Sb$_{3}$AsTe$_{6}$ (space group P2$_{1}$/m, No. 11)
functional: r2SCAN+rVV10
⟨V$_{Bader}$⟩(Sb): 26.3 Å3
⟨V$_{Bader}$⟩(As): 23.9 Å3
⟨V$_{Bader}$⟩(Te): 38.9 Å3

UMgF$_{5}$ (space group C2/c, No. 15)
functional: r2SCAN+U
⟨V$_{Bader}$⟩(Mg): 4.5 Å3
⟨V$_{Bader}$⟩(U): 20.2 Å3
⟨V$_{Bader}$⟩(F): 16.8 Å3

Zn$_{3}$CaF$_{8}$ (space group Cm, No. 8)
functional: r2SCAN
⟨V$_{Bader}$⟩(Ca): 12.1 Å3
⟨V$_{Bader}$⟩(Zn): 8.9 Å3
⟨V$_{Bader}$⟩(F): 14.4 Å3

SrBaK$_{2}$I$_{6}$ (space group R3, No. 146)
functional: r2SCAN+rVV10
⟨V$_{Bader}$⟩(K): 23.1 Å3
⟨V$_{Bader}$⟩(Ba): 29.8 Å3
⟨V$_{Bader}$⟩(Sr): 20.8 Å3
⟨V$_{Bader}$⟩(I): 60.7 Å3

Au$_{6}$Ag$_{2}$Cu (space group C2/m, No. 12)
functional: r2SCAN
⟨V$_{Bader}$⟩(Cu): 11.6 Å3
⟨V$_{Bader}$⟩(Ag): 15.5 Å3
⟨V$_{Bader}$⟩(Au): 18.2 Å3

Al$_{2}$Si$_{2}$O$_{9}$H$_{4}$ (space group Cc, No. 9)
functional: r2SCAN+rVV10
⟨V$_{Bader}$⟩(Al): 3.2 Å3
⟨V$_{Bader}$⟩(H): 2.4 Å3
⟨V$_{Bader}$⟩(Si): 2.7 Å3
⟨V$_{Bader}$⟩(O): 15.3 Å3

PdCs$_{4}$P$_{2}$Se$_{8}$ (space group P2$_{1}$/c, No. 14)
functional: r2SCAN+rVV10
⟨V$_{Bader}$⟩(Cs): 38.3 Å3
⟨V$_{Bader}$⟩(Pd): 20.4 Å3
⟨V$_{Bader}$⟩(P): 14.9 Å3
⟨V$_{Bader}$⟩(Se): 36.8 Å3

ScCsCl$_{3}$ (space group P6$_{3}$/mmc, No. 194)
functional: r2SCAN+rVV10
⟨V$_{Bader}$⟩(Cs): 36.4 Å3
⟨V$_{Bader}$⟩(Sc): 11.1 Å3
⟨V$_{Bader}$⟩(Cl): 30.4 Å3

MgBa$_{2}$TeO$_{6}$ (space group Fm$\bar{3}$m, No. 225)
functional: r2SCAN
⟨V$_{Bader}$⟩(Ba): 21.1 Å3
⟨V$_{Bader}$⟩(Mg): 4.8 Å3
⟨V$_{Bader}$⟩(Te): 8.3 Å3
⟨V$_{Bader}$⟩(O): 13.2 Å3

Au$_{5}$Mn$_{3}$ (space group C2/m, No. 12)
functional: r2SCAN
⟨V$_{Bader}$⟩(Mn): 11.3 Å3
⟨V$_{Bader}$⟩(Au): 20.1 Å3

Ba2SrAl (space group P4/mmm)
functional: r2SCAN
⟨V$_{Bader}$⟩(Ba): 38.3 Å3
⟨V$_{Bader}$⟩(Sr): 65.4 Å3
⟨V$_{Bader}$⟩(Al): 51.4 Å3

RhCoV$_{6}$ (space group Pm$\bar{3}$, No. 200)
functional: r2SCAN
⟨V$_{Bader}$⟩(V): 11.1 Å3
⟨V$_{Bader}$⟩(Co): 16.4 Å3
⟨V$_{Bader}$⟩(Rh): 20.1 Å3

CdK$_{2}$O$_{2}$ (space group Pbcn, No. 60)
functional: r2SCAN
⟨V$_{Bader}$⟩(K): 20.1 Å3
⟨V$_{Bader}$⟩(Cd): 19.2 Å3
⟨V$_{Bader}$⟩(O): 18.0 Å3

Mg$_{2}$EuSi$_{2}$ (space group I4/mmm, No. 139)
functional: r2SCAN
⟨V$_{Bader}$⟩(Eu): 21.6 Å3
⟨V$_{Bader}$⟩(Mg): 6.8 Å3
⟨V$_{Bader}$⟩(Si): 36.1 Å3

SrAs (space group P$\bar{6}$m2, No. 187)
functional: r2SCAN+rVV10
⟨V$_{Bader}$⟩(Sr): 21.0 Å3
⟨V$_{Bader}$⟩(As): 40.3 Å3

Ca$_{4}$Cs$_{3}$F$_{12}$ (space group Im$\bar{3}$m, No. 229)
functional: r2SCAN
⟨V$_{Bader}$⟩(Cs): 32.2 Å3
⟨V$_{Bader}$⟩(Ca): 11.7 Å3
⟨V$_{Bader}$⟩(F): 16.9 Å3

Sr$_{13}$Ba$_{2}$ (space group P$\bar{1}$, No. 2)
functional: r2SCAN
⟨V$_{Bader}$⟩(Ba): 53.1 Å3
⟨V$_{Bader}$⟩(Sr): 57.3 Å3

Rh$_{2}$Pu (space group Fd$\bar{3}$m, No. 227)
functional: r2SCAN
⟨V$_{Bader}$⟩(Pu): 19.0 Å3
⟨V$_{Bader}$⟩(Rh): 17.1 Å3

PtSc$_{2}$As (space group Amm2, No. 38)
functional: r2SCAN
⟨V$_{Bader}$⟩(Sc): 10.9 Å3
⟨V$_{Bader}$⟩(Pt): 28.3 Å3
⟨V$_{Bader}$⟩(As): 25.7 Å3

Cu$_{2}$PtPd$_{3}$ (space group Cmmm, No. 65)
functional: r2SCAN
⟨V$_{Bader}$⟩(Pd): 14.9 Å3
⟨V$_{Bader}$⟩(Pt): 17.0 Å3
⟨V$_{Bader}$⟩(Cu): 11.0 Å3

Sr$_{4}$GeTeBr$_{2}$ (space group P2/m, No. 10)
functional: r2SCAN+rVV10
⟨V$_{Bader}$⟩(Sr): 21.8 Å3
⟨V$_{Bader}$⟩(Ge): 50.6 Å3
⟨V$_{Bader}$⟩(Te): 52.7 Å3
⟨V$_{Bader}$⟩(Br): 44.3 Å3

AgNi2Se3 (space group P-3m1)
functional: r2SCAN
⟨V$_{Bader}$⟩(Ag): 19.9 Å3
⟨V$_{Bader}$⟩(Ni): 11.3 Å3
⟨V$_{Bader}$⟩(Se): 22.6 Å3

CeSrCs$_{2}$O$_{4}$ (space group P2/m, No. 10)
functional: r2SCAN
⟨V$_{Bader}$⟩(Cs): 30.9 Å3
⟨V$_{Bader}$⟩(Sr): 17.3 Å3
⟨V$_{Bader}$⟩(Ce): 16.7 Å3
⟨V$_{Bader}$⟩(O): 16.5 Å3

Pd$_{7}$HfP$_{2}$ (space group I4/mmm, No. 139)
functional: r2SCAN
⟨V$_{Bader}$⟩(Hf): 12.5 Å3
⟨V$_{Bader}$⟩(Pd): 16.5 Å3
⟨V$_{Bader}$⟩(P): 13.2 Å3

C$_{24}$H$_{20}$Mn$_{3}$N$_{10}$O$_{10}$ (space group P$\bar{1}$, No. 2)
functional: r2SCAN+rVV10
⟨V$_{Bader}$⟩(Mn): 9.9 Å3
⟨V$_{Bader}$⟩(C): 9.5 Å3
⟨V$_{Bader}$⟩(O): 15.5 Å3
⟨V$_{Bader}$⟩(N): 14.0 Å3
⟨V$_{Bader}$⟩(H): 5.2 Å3

U$_{3}$BiO$_{4}$ (space group P4/mmm, No. 123)
functional: r2SCAN+U
⟨V$_{Bader}$⟩(Bi): 38.8 Å3
⟨V$_{Bader}$⟩(U): 19.3 Å3
⟨V$_{Bader}$⟩(O): 12.5 Å3

La5CoIrAu2 (space group Cmc21)
functional: r2SCAN
⟨V$_{Bader}$⟩(La): 24.7 Å3
⟨V$_{Bader}$⟩(Co): 21.4 Å3
⟨V$_{Bader}$⟩(Ir): 30.1 Å3
⟨V$_{Bader}$⟩(Au): 36.3 Å3

NiBa$_{2}$ (space group P4$_{2}$/mnm, No. 136)
functional: r2SCAN
⟨V$_{Bader}$⟩(Ba): 41.9 Å3
⟨V$_{Bader}$⟩(Ni): 40.7 Å3

Zr2Rh5As (space group Pbam)
functional: r2SCAN
⟨V$_{Bader}$⟩(Zr): 11.8 Å3
⟨V$_{Bader}$⟩(Rh): 16.7 Å3
⟨V$_{Bader}$⟩(As): 15.3 Å3

MnHg$_{2}$Te$_{3}$ (space group P3m1, No. 156)
functional: r2SCAN+rVV10
⟨V$_{Bader}$⟩(Hg): 29.5 Å3
⟨V$_{Bader}$⟩(Mn): 17.7 Å3
⟨V$_{Bader}$⟩(Te): 41.2 Å3

Ca2FeSbO6 (space group I4/m)
functional: r2SCAN+U
⟨V$_{Bader}$⟩(Ca): 11.9 Å3
⟨V$_{Bader}$⟩(Fe): 7.2 Å3
⟨V$_{Bader}$⟩(Sb): 8.5 Å3
⟨V$_{Bader}$⟩(O): 13.0 Å3

NbPd2Pt4 (space group C2/m)
functional: r2SCAN
⟨V$_{Bader}$⟩(Nb): 11.9 Å3
⟨V$_{Bader}$⟩(Pd): 14.6 Å3
⟨V$_{Bader}$⟩(Pt): 16.6 Å3